Simulation summary

compound  space group  functional  result
In4Al2N3P3  P3m1  r²SCAN  volume 18.6 Å³/atom
tetragonal BaMg₂LaFe  P4/mmm  r²SCAN  density of states within about 0.2 eV of the Fermi energy 0.853 states/eV per atom